{"formula": "Sb2SeTe2", "case": "two-dimensional structure, 2L, twist angle 0°, Se aligned over a subsurface Te atom", "xc": "HSE06@PBE", "remark": "doubtful", "ionization potential [eV]": 4.50}
{"formula": "MnBi2Te4", "case": "two-dimensional structure, parallel-stacked bilayer, Te on top of Bi", "xc": "PBE+D3(BJ)", "ionization potential [eV]": 4.57}
{"formula": "Al2SeS", "case": "two-dimensional structure", "xc": "PBE+D3(BJ)", "remark": "doubtful", "ionization potential [eV]": 6.08}
{"formula": "CdSc2Se4", "case": "two-dimensional structure, 180°-twisted bilayer, Se-on-Sc stacking", "xc": "DFT (PBE)", "remark": "doubtful", "ionization potential [eV]": 5.19}
{"formula": "PtO2", "case": "two-dimensional structure", "xc": "DFT-LDA", "ionization potential [eV]": 7.05}
{"formula": "BiInSeTe2", "case": "two-dimensional structure", "xc": "PBEsol+D3", "remark": "doubtful", "ionization potential [eV]": 5.49}
{"formula": "GeSSe", "case": "two-dimensional structure, 2L, θ = 180°, Se atop Se", "xc": "HSE03", "remark": "doubtful", "ionization potential [eV]": 6.34}
{"formula": "BiSbSe3", "case": "two-dimensional structure, 180°-twisted bilayer, Se-on-Bi stacking", "xc": "DFT-LDA", "remark": "doubtful", "ionization potential [eV]": 5.69}
{"formula": "MoSSe", "case": "two-dimensional structure, 180°-twisted bilayer, S-on-Mo stacking", "xc": "r2SCAN meta-GGA", "remark": "doubtful", "ionization potential [eV]": 4.63}
{"formula": "ScGe2SbS5", "case": "sheet", "xc": "r2SCAN+rVV10", "remark": "doubtful", "ionization potential [eV]": 6.52}
{"formula": "CdCl2", "case": "two-dimensional structure, bilayer, 180° twist, Cl above subsurface Cl", "xc": "r2SCAN+rVV10", "ionization potential [eV]": 8.37}
{"formula": "MoSeTe", "case": "two-dimensional structure, parallel-stacked bilayer, Se on top of Te", "xc": "HSE06 hybrid DFT", "remark": "doubtful", "ionization potential [eV]": 4.52}
{"formula": "MoSe2", "case": "two-dimensional structure, bilayer, parallel stacking, Se over Se", "xc": "DFT-LDA", "ionization potential [eV]": 5.56}
{"formula": "InGaSe2", "case": "two-dimensional structure, 180°-twisted bilayer, Se-on-Ga stacking", "xc": "PBE+D3(BJ)", "remark": "doubtful", "ionization potential [eV]": 5.37}
{"formula": "ZrS2", "case": "sheet, two layers, turned 180°, S over S", "xc": "PBE+rVV10L", "ionization potential [eV]": 6.38}
{"formula": "MoS2", "case": "sheet, two layers, turned 180°, S over Mo", "xc": "PBE+D3(BJ)", "ionization potential [eV]": 5.44}